{"formula": "hydroxylated m-ZrO2(-111) slab carrying 4.5 bridging OH per nm²", "case": "reaction [C5H7O2]* + Ru(tmm)(CO)3 → [C5H7O2]Ru(tmm)(CO)2* + CO (Ru(tmm)(CO)3 = tricarbonyl(trimethylenemethane)ruthenium) at a full inhibitor layer of acetylacetone (enol) (bound by Hacac + OH* → C5H7O2* + H2O; 3.0 per nm²), less one molecule per cell,, 1.33 nm² cell, gas at 10 Pa", "xc": "transition-state theory on r2SCAN+rVV10", "remark": "not checked against measurements; from a constrained structure, not a true saddle; the reference layer relaxed to a lower form; with estimated vibrations", "log10 of the net turnover frequency in s⁻¹ at 150 °C, neglecting competing reactions": -22.5, "log10 of the net turnover frequency in s⁻¹ at 250 °C, neglecting competing reactions": -18.3, "log10 of the net turnover frequency in s⁻¹ at 350 °C, neglecting competing reactions": -15.4}